Si3C2Ge (space group P3m1) / PET-OMat-S (machine-learned potential) / incompressibility 134 GPa